Calculated properties

With r²SCAN+rVV10, we obtain for one Ne atom in densified amorphous SiO2 (at one cell's lowest site, centred 3.02 Å from the nearest atom of the undisturbed glass, closest contacts Ne to O 3.03 Å and Ne to O 3.05 Å, at rest) (remark: the glass is a bond-switching model) a net Bader charge of the neon atom of -0.02 e, a maximum displacement d_max of any glass atom of 0.01 Å and an energy cost of deforming the glass of 0.00 eV.